First-principles data

## Ru(cymene)(tmm) adsorbed on Ru(0001) precovered with 5.0 O per nm², 1.59 nm² cell, cymene: p-cymene, tmm: trimethylenemethane
rev-vdW-DF2 results
shortest adsorbate-surface Ru-Ru bond length: 2.96 Å
minimum bond length from adsorbed-species carbon to surface ruthenium: 2.15 Å
minimum bond length from adsorbed-species hydrogen to surface ruthenium: 1.90 Å
d_C–H of the adsorbed species: 1.17 Å
longest ruthenium-carbon bond length in the adsorbate: 2.40 Å
longest C-C bond length in the adsorbate: 1.54 Å